First-principles data

formula	symmetry	system	method	remark	result
PdPtSi4	R-3m, #166	(11-20) slab, film 6.1 angstroms in thickness	MS-B86bl	-	density of states within about 0.2 eV of the Fermi level 0.341 states/eV per atom
Ge2InKO6	C2/c, #15	substitutional P impurity at the O site (site 2 of 3), sublattice concentration 1/24	r2SCAN	-	lattice constant a 10.41 Å; lattice constant b 9.558 Å; lattice constant c 5.775 Å; mean distance from the doped site to its 2 nearest neighbours 2.239 Å; change in volume per atom 2.759 %
CaIrLa2	R-3m, #166	(11-20) slab, film 6.2 angstroms in thickness	HSE06	-	density of states within about 0.2 eV of the Fermi level 0.878 states/eV per atom
Mn3C2	R-3c	(0001) surface, 6.6 Å film	r2SCAN	-	net magnetic moment 1.54 μB per atom
gamma-N3Nb4	I4/mmm, #139	-	HISS	-	density of states within about 0.4 eV of the Fermi level 0.262 states/eV per atom
ordered MoS0.75Se0.5Te0.75	Pm, #6	neutral S on the Te site (site 3 of 3), 24-atom simulation cell, with respect to the elemental phases	TM	doubtful: it includes the strain energy of another functional's geometry	formation energy -0.78 eV
BiK6Na6Sb3	Cm, #8	-	HSE06	doubtful: it includes the strain energy of another functional's geometry	energy of mixing from K3Na3Bi2 and K3Na3Sb2 in the P3m1 structure -0.221 meV/atom
Ir4MgSc5	P4/mmm, #123	-	r2SCAN+SOC	doubtful: it includes the strain energy of another functional's geometry	formation energy -0.93 eV per atom
ordered GaTe0.25Se0.75	P21/m, #11	neutral Se on the Ga site (site 1 of 4), 32-atom simulation cell, with respect to the elemental phases	r2SCAN+rVV10	doubtful: it includes the strain energy of another functional's geometry	formation energy 2.42 eV
RbCl (rubidium chloride)	R3m, #160	substitutional S impurity at the Cl site (site 2 of 2), 12.5% S-doped	CAM-B3LYP	-	computed gap between filled and empty levels 5.182 eV; net spin moment of the cell 1 μB
Hf6NbC7	R-3m	-	r2SCAN+SOC	-	density of states within about 0.4 eV of the Fermi level 0.180 states/eV per atom
ordered Hf0.5Zr0.5NbN2	P-1, #2	substitutional O impurity at the N site (next to 1 Hf, 3 Nb and 2 Zr), sublattice concentration 1/16	HSE06	-	substitution energy -1.24 eV
GaInN3Sc	C2, #5	neutral O interstitial defect, 36-atom simulation cell, with respect to the elemental phases	r2SCAN	-	formation energy 0.09 eV
Ag2K2S4Zr	C2, #5	neutral Zr on the Ag site (site 1 of 2), 36-atom supercell	TM	-	net spin moment of the cell 1 μB; largest spin moment on one atom 0.232 μB
Au8Ga2Sb	C2/m, #12	-	PBEsol	doubtful: the k-mesh, or the interpolation on it, may be too coarse	density of states within about 0.4 eV of the Fermi level 0.311 states/eV per atom
CuO (copper(II) oxide)	I4/m, #87	-	r2SCAN	-	lattice constant a 6.829 Å; lattice constant c 3.873 Å
Au2La3Mg3Pd	P-62m, #189	(10-10) slab, film 20.1 angstroms in thickness	r2SCAN+SOC	-	work function 2.85 eV
IrK4O4	C2/m, #12	substitutional N impurity at the O site, sublattice concentration 1/16	r2SCAN	-	net spin moment of the cell 9 μB
AgBa2Sr	Pnma, #62	(100) slab, film 8.5 angstroms in thickness	HSEsol	doubtful: it includes the strain energy of another functional's geometry	surface energy 0.43 J/m²
Sc2AsS	R-3m	(11-20) surface, 9.3 Å film	CHGNet 0.3.0 (machine-learned potential)	-	surface energy 0.53 J/m²
ordered Ga0.6Al0.4P0.8Sb0.2	R3m, #160	(11-20) slab, film 3.9 angstroms in thickness	r2SCAN+SOC	doubtful: it includes the strain energy of another functional's geometry	surface energy 0.61 J/m²
Mo2Ti3	-	(0001)-oriented film, film thickness ~9 Å, {111}-oriented with respect to the parent cubic axes, Nb in place of the outermost Ti	r2SCAN	-	density of states within about 0.2 eV of the Fermi level 1.212 states/eV per atom
Hf3Ir6ScY2	Immm, #71	-	r2SCAN	-	volume 18.0 Å³ per atom
IrNiY2	Fm-3m, #225	-	PBEsol	-	density of states within about 0.2 eV of the Fermi level 0.552 states/eV per atom; mean Fermi velocity 5.914 10⁵ m/s